RPBE//r2SCAN+rVV10 run on initially bare (100) surface of NiO after replacing 0.7 O per nm² with 2 Cl each, reaction O(surface) + Cl2(g) → 2 Cl(surface) + 1/2 O2(g), 1.38 nm² surface cell (remark: not checked against measurements) finished: average ΔE of reaction over the coverage range from zero to the present coverage = -0.37 eV
LAK on r2SCAN geometries run on amorphous InGaZnO4 (cooled at 270 K/ps), O atom (bonded to 2 In and 1 Ga; 2.98 Å from the defect) at an O vacancy holding two H (charge 0; as two H on metals; the missing O was bonded to 2 In and 1 Ga; nearest metals Ga at 1.8 Å, In at 2.3 Å, Zn at 2.8 Å, In at 2.9 Å and Zn at 3.5 Å) (remark: such values missed their lab check; a learned potential made the glass; includes a lasting rearrangement of the glass) finished: ¹⁷O quadrupolar coupling constant C_Q = 5.00 MHz
detailed balance with unit sticking on r2SCAN+rVV10//rev-vdW-DF2 run on adsorbed BF3 on Ir(111) (remark: the same calculation in rev-vdW-DF2 missed its lab check on binding energies) finished: lg(k_des/s⁻¹) at T = 200 °C = 11.6, lg(k_des/s⁻¹) at T = 300 °C = 12.0, lg(k_des/s⁻¹) at T = 400 °C = 12.2
r2SCAN+rVV10 run on anatase TiO2 with 2 Bi for Ti and 1 O vacancy in 12 formula units, lowest arrangement found, stress-free, space group P1 (remark: not checked against measurements; the anatase cell is partly reconstructed) finished: fraction of O character at the top of the valence band = 0.70, fraction of Bi character at the top of the valence band = 0.21, fraction of Ti character at the top of the valence band = 0.09, relative contribution of Ti orbitals to the CB edge = 0.94, relative contribution of O orbitals to the CB edge = 0.05
ωB97M-V//ωB97X-D3(BJ) run on gaseous TaO(NH2)2, name: diamidooxotantalum finished: Ta 5d AO contribution to the excess-electron MO (optimized anion) = 49 %, Ta 6s AO contribution to the excess-electron MO (optimized anion) = 42 %, fraction of the excess-electron orbital not spanned by the occupied free-atom shells at the anion equilibrium geometry = 6 %, r.m.s. radius of the attached electron's orbital in the geometry-optimised anion = 2.1 Å
transition-state theory on HSE06-D3(BJ)//r2SCAN+rVV10 run on amorphous HfO2 surface bearing 6.7 OH groups per nm², bis(cyclopentadienyl)dimethylhafnium adsorbed, supercell area 1.19 nm², p_gas = 10 Pa (remark: not checked against measurements; one patch of a glass that a learned potential made) finished: log10 θ_mol,eq (fractional, non-reactive) at 250 °C = -0.4
transition-state theory on r2SCAN+rVV10 run on amorphous SiO2 surface bearing 4.1 OH groups per nm², reaction [C2H3O2]* + HfCpCl3 → Cl* + [C2H3O2]Hf(C5H5)Cl2 (HfCpCl3 = trichloro(cyclopentadienyl)hafnium) at a full inhibitor layer of acetic acid (bound by AcOH + OH* → C2H3O2* + H2O; 3.4 per nm²), less one molecule per cell,, supercell area 1.45 nm², p_gas = 10 Pa (remark: not checked against measurements; an unconfirmed saddle; one patch of a glass that a learned potential made; the slab has a lower form; with estimated vibrations) finished: log10 of the frequency factor for reaction of the adsorbed molecule in s⁻¹ at 250 °C = 13.1, log10 of the rate constant from the adsorbed state in s⁻¹ at 250 °C = 2.5
ωB97X-D3(BJ) run on gaseous CH2F, name: fluoromethyl radical finished: zero-point energy correction = 0.674 eV